Computed values

Si(100)-(2×1) slab fully H-capped at the dimers, one H per dimer atom, etch step (*Si)SiCl3 + Cl(g) → *Si• + SiCl4(g) (Cl• breaking the last Si-Si back bond; once the site has reacted with 2 HCl), surface unit cell of 1.18 nm² by r²SCAN+rVV10 (remark: without the halogen atom's spin-orbit coupling) → ΔE_ZPE for the reaction, from isolated reactants to isolated products 0.01 eV